## titanium tin tantalum sulfide (TiSnTaS$_6$), atomically thin sheet
SCAN results
density of states within about 0.2 eV of the Fermi level: 0.195 states/eV per atom

## tetragonal Ru-Co-Al compound RuCoAl$_2$ (P4/mmm, #123)
GGA-PBE results
density of states within about 0.2 eV of the Fermi level: 0.551 states/eV per atom
mean Fermi velocity: 3.941 10⁵ m/s

## cubic Li-Ag compound LiAg$_3$ (Pm-3m, #221)
GGA-PBEsol results
remark: doubtful
density of states within about 0.2 eV of the Fermi level: 0.334 states/eV per atom
mean Fermi velocity: 9.343 10⁵ m/s

## tetragonal calcium tin sulfide (CaSnS$_3$) (P4mm, #99), cell parameters taken from CaTiS$_3$
MS2 results
density of states within about 0.2 eV of the Fermi level: 0.106 states/eV per atom

## orthorhombic Cs$_4$Ge$_3$S$_3$ (Fmm2, #42), P = 1.5 GPa
LDA results
density of states within about 0.2 eV of the Fermi level: 0.275 states/eV per atom

## Au2CuSn (C2/m), at 0.5 GPa
PW91 results
density of states within about 0.2 eV of the Fermi level: 0.261 states/eV per atom
mean Fermi velocity: 9.332 10⁵ m/s

## orthorhombic tungsten ruthenium oxide (WRuO$_4$) (Cmmm, #65), under biaxial strain of -1% in the (010) plane
GGA-PBEsol results
density of states within about 0.2 eV of the Fermi level: 0.439 states/eV per atom
energy relative to the unstrained cell: 4.885 meV/atom
mean in-plane stress, positive in tension: -7.248 GPa

## orthorhombic zirconium sulfide (Zr$_3$S$_4$) (Cmmm, #65), under biaxial strain of -3% in the (100) plane
GGA-PBE results
density of states within about 0.2 eV of the Fermi level: 0.458 states/eV per atom
mean in-plane stress, positive in tension: -5.518 GPa

## tetragonal Ti$_4$CN (I-4m2, #119), under biaxial strain of +1% in the (001) plane
rSCAN results
density of states within about 0.2 eV of the Fermi level: 0.506 states/eV per atom
energy relative to the unstrained cell: 3.523 meV/atom
mean in-plane stress, positive in tension: 4.350 GPa

## monoclinic platinum zinc germanide (Pt$_3$Zn$_3$Ge$_2$) (Pm, #6), under biaxial strain of -2.4% in the (001) plane
LDA results
density of states within about 0.2 eV of the Fermi level: 0.312 states/eV per atom

## rocksalt TiN (Fm-3m, #225)
revPBE results
density of states within about 0.2 eV of the Fermi level: 0.434 states/eV per atom
mean Fermi velocity: 6.916 10⁵ m/s

## Sc3YBN5 (R3m)
WC results
density of states within about 0.2 eV of the Fermi level: 0.020 states/eV per atom